Computed values

At the PBE level, a neutral missing Al atom (v(Al)) (site 1 of 3) in Ga4Al3As7 in Cm (42-atom supercell) shows a largest on-site spin moment of 0.133 μB. According to PBE, a hexagonal-diamond germanium(10-11) slab (H-capped slab of thickness 14.0 Å) has a film thickness t between the outermost non-hydrogen atom centers of 13.77 angstrom and a d_min (non-H atoms only) of 2.467 angstrom. According to PW91, a Co2Ag2Al3(010) slab in Cm (7.1 Å thick) has an electronic DOS in a window of about ±0.2 eV centered on the Fermi energy of 1.052 states/eV per atom. According to PBE, a rutile hafnium dioxide(100) slab in P42/mnm (4.9 Å thick) has a surface energy per unit area of 1.17 J m-2. According to r2SCAN, CaMgSnPBr3 in Pmmm has a cell volume per atom of 27.7 A^3/atom. At the SevenNet-l3i5 (machine-learned potential) level, FeNi2 in I4/mmm shows a C44 of 115.5 GPa. At the optB88-vdW level, the (110) surface of Ca3BN3 in P4/mmm (5.1 Å film) (remark: doubtful: it includes the strain energy of another functional's geometry) shows a surface energy per unit area of 0.87 J m-2. At the GFN1-xTB (tight binding) level, Al2PAs in P3m1 shows a cell volume per atom of 21.4 A^3/atom. At the PBE level, the (100) surface of orthorhombic PtSi in Pnma (11.1 Å film) shows an electronic DOS in a window of about ±0.2 eV centered on the Fermi energy of 0.296 states/eV per atom. According to HSE06, S replacing I (S(I)) in a sheet of zinc diiodide (site fraction 1/24) has an ionization energy of 6.73 eV. According to r2SCAN, a Cd2HgS2Te(11-20) slab in P3m1 (8.6 Å thick) has an ionization energy of 5.80 eV. According to PBE, a neutral Ge-on-Te antisite in α-GeTe in R3m (under +1.6% of biaxial strain in the (0001) plane, 32-atom cell, Ge-rich) (remark: doubtful: it includes the strain energy of another functional's geometry) has a formation enthalpy of 1.22 eV. According to AM05, Cd2NF in R-3m has a lowest zone-centre optic mode frequency (negative when imaginary) of 104.5 cm-1. According to LDA, a neutral missing Sn atom (v(Sn)) in SnSc2Te4 in R-3m (28-atom cell, chemical potentials of the pure elements) (remark: doubtful: it includes the strain energy of another functional's geometry) has a formation enthalpy of 0.65 eV. According to PBEsol, a W2MoSi6(001) slab in C222 (13.2 Å thick) has a surface energy per unit area of 2.26 J m-2. At the PBE level, a zincblende magnesium telluride(110) slab (11.5 Å thick) shows a nearest-neighbor distance averaged over all atoms of 2.771 angstrom, a film thickness measured between the outermost atomic centers of 9.549 angstrom and a closest atom–atom distance of 2.740 angstrom. According to PBE+D3(BJ), a two-dimensional crystal of SnGeS2Se2 in Pm (1 monolayer) has a formation energy from the elements of -0.25 eV per atom. At the AM05 level, a δ′-niobium mononitride(10-10) slab (10.3 Å thick) shows a computed Eg of 0.00 eV. Experimentally, bulk NbN (δ, cubic, Fm-3m) has a band gap of 0 eV (a metal, no gap). According to r2SCAN, a LiCaN(010) slab in Pnma (7.3 Å thick) has a computed Eg^dir of 1.159 eV. At the PBEsol level, Li2MnN2 in P-3m1 shows a largest on-site spin moment of 2.491 μB. At the r2SCAN level, Ba4Hf3ZrS12 in P-1 shows an electron effective mass of 0.32 m₀. At the MACE-MPA-0 (machine-learned potential) level, Nb replacing Hf (Nb(Hf)) (site 2 of 2) in ordered Hf0.75Zr0.25O2 in Pmm2 (site fraction 1/6) shows a substitution energy E_sub of 2.92 eV. At the LDA level, a two-dimensional crystal of BiSbN2F2 in C2/c (2-layer stack) shows an ionization energy of 6.84 eV. According to r2SCAN, InScAl2O6 in P21/c has a computed Eg of 3.28 eV. According to PBE, neutral antisite Ti on the Hf sublattice (Ti(Hf)) (next to 3 C and 3 N) in Hf2Ti3CN4 in R3m (40-atom supercell) has an electronic DOS in a window of about ±0.4 eV centered on the Fermi energy of 0.362 states/eV per atom. According to MEAM (force field), a cobalt metal(111) slab in Fm-3m (4.0 Å thick) has a surface energy per unit area of 1.90 J m-2. When Co (Fm-3m) is measured, the mean surface energy is 1.95 J/m² (solid-vapour, near melting point). According to BLYP, Cl replacing Te (Cl(Te)) (next to 1 Al and 2 In) in a sheet of In2Al2Se3Te3 (site fraction 1/6) has a work function of 4.46 eV. At the LDA level, an ordered ZnS0.6Se0.4(11-20) slab in R3m (5.7 Å thick) shows a surface energy per unit area of 0.59 J m-2. According to PBE, Ta5NbC6 in C2/m has a unit-cell edge length a of 5.481 angstrom, a b-axis lattice constant of 9.500 angstrom, a lattice constant c of 5.481 angstrom, a theoretical density of 13.20 g/cm³, a nearest-neighbor distance averaged over all atoms of 2.231 angstrom and a β angle of the conventional unit cell of 109.4 degrees. According to LDA, a neutral native As interstitial (As(i)) in ordered Ga0.8Al0.2As in Cm (30-atom cell, chemical potentials of the pure elements) has a formation enthalpy of 3.26 eV. According to r2SCAN+rVV10, a neutral native Ti interstitial (Ti(i)) in Ti2CSn MAX phase (32-atom cell, chemical potentials of the pure elements) (remark: doubtful: it includes the strain energy of another functional's geometry) has a formation enthalpy of 5.66 eV. At the PBE level, an ordered HgSe0.5Te0.5(010) slab in Pmc21 (7.7 Å thick) shows an ionization energy of 4.83 eV.